First-principles data

According to r2SCAN meta-GGA, Ga2Al2GeO8 [C2/m] has an electrons per atom (filled shells, Ga 4s) of 0.5, a band centre from the valence band top (filled shells, Ga 4s) of -5.85 eV, an electrons per atom (filled shells, Ga 4p) of 0.7, a band centre from the valence band top (filled shells, Ga 4p) of -3.74 eV, an electrons per atom (filled shells, Al 3p) of 0.6 and a band centre from the valence band top (filled shells, Al 3p) of -3.74 eV.

According to r2SCAN meta-GGA, YWN3 [R3c] has an electron mass (in the ab plane) of 0.68 m_e and an electron mass (along c) of 0.69 m_e.

According to HSE06 hybrid DFT, Sr2(CN2)Br2 [C2/m] has a calculated least direct gap of 5.68 eV and a calculated band gap with spin-orbit coupling of 5.19 eV.

According to r2SCAN+rVV10, Rb2Ge2S5 [C2/c] has an electron mass (at 5° from a) of 0.71 m_e, an electron mass (along b) of 0.75 m_e and an electron mass (at 5° from the normal to the ab plane) of 1.8 m_e.

According to r2SCAN meta-GGA, Zr2Rh5Ge [Pbam] has a field gradient Vzz (Zr) of -1.85 ×10²¹ V/m², a field gradient's asymmetry (Zr) of 0.80, a quadrupole coupling size (Zr) of 7.86 MHz, a highest NQR line (Zr) of 2.15 MHz, a field gradient Vzz (Ge) of 5.61 ×10²¹ V/m² and a field gradient's asymmetry (Ge) of 0.82.

At the HSE06 hybrid DFT level, Rb2WClF6 [P1] shows a sizes of the largest moments within atomic spheres (W) of 0.44 μB.

At the r2SCAN+rVV10 level, Cs2LiAsI6 [Fm-3m] shows a mean electron effective mass of 0.35 electron masses.

At the r2SCAN meta-GGA level, Ca7Pd3 [P63mc] shows a states at the Fermi level of 0.61 per eV per atom.

At the r2SCAN+U level, Sr2FeF6 [P21/c] shows a magnetisation of 0.34 T.

At the r2SCAN meta-GGA level, K2CrHf2S6 [C2/m] shows a largest spin moment within a sphere of 3.36 μB.

According to r2SCAN meta-GGA, MnSi3P3 [P21] has a mean Bader basin volume (Mn) of 11.6 Å³, a mean Bader basin volume (Si) of 12.0 Å³ and a mean Bader basin volume (P) of 22.4 Å³.

According to r2SCAN shifted to the HSE06 gap, CsRu(SO4)2 [R-3] has a refractive index at long wavelengths of 1.74, an electronic permittivity of 3.03, a refractive index at 589 nm of 1.78, a birefringence at long wavelengths of 0.029, a birefringence at 589 nm of 0.045 and an onset of direct absorption at 1 per μm of 2.73 eV.